Calculated properties

| compound | space group | case | method | theoretical VBM–CBM gap [eV] | experiment |
|---|---|---|---|---|---|
| GaCr2C | R-3m, rhombohedral | (11-20) surface, 5.7 Å thick layer | HSE12 | 0.00 | bulk GaCr2C (Cr2AlC type, P63/mmc): band gap 0 eV (a metal, no gap) |
| ZnLaPS | R-3m, rhombohedral | (11-20) surface, 8.6 Å thick layer | HISS | 2.50 | - |
| orthorhombic PdSi | - | - | rev-vdW-DF2 | 0.00 | band gap 0 eV (B31, a metal, no gap) |
| GaInZn | C2/m, monoclinic | (001) surface, 6.0 Å thick layer | HSE03+SOC | 0.00 | - |
| ZrInTlBr6 | R3, rhombohedral | - | LDA | 2.22 | - |
| SnCdSCl2 | Cmcm, orthorhombic | nanosheet, 2 ML | TASK | 3.77 | bulk SnCdSCl2 (orthorhombic): band gap 2.87 eV |
| ordered Mg0.75Hg0.25Te0.5Se0.5 | Cmm2, orthorhombic | - | LDA (VWN) | 0.90 | - |
| Ga4Ir2Sc3 | C2/m, monoclinic | - | HSE | 0.00 | - |